Simulation summary

| Formula | Symmetry | Method | Result |
|---|---|---|---|
| LaMg₅Pd₂ | No. 71 | r2SCAN | ρλ along the worst axis 17.2 ×10⁻¹⁶ Ω m² |
| SrPt₆Ga₄ | No. 187 | r2SCAN | ρλ along the worst axis 25.4 ×10⁻¹⁶ Ω m² |
| Y3MgRhIr2In2 | Amm2 | r2SCAN | ρλ along the worst axis 29.7 ×10⁻¹⁶ Ω m² |
| Li₂Mg₂IrAuIn₂ | No. 115 | r2SCAN | ρλ along the worst axis 13.6 ×10⁻¹⁶ Ω m² |
| MgPd₂Si | No. 63 | r2SCAN | ρλ along the worst axis 18.0 ×10⁻¹⁶ Ω m² |
| Sr₂Zn₄In₃Sn | No. 115 | r2SCAN | ρλ along the worst axis 27.8 ×10⁻¹⁶ Ω m² |
| NiPt₂ | No. 139 | r2SCAN | ρλ along the worst axis 7.97 ×10⁻¹⁶ Ω m²; current spin polarization 13 % |
| Ba₂RhPt₃In₄ | No. 115 | r2SCAN | ρλ along the worst axis 41.2 ×10⁻¹⁶ Ω m²; current spin polarization 13 % |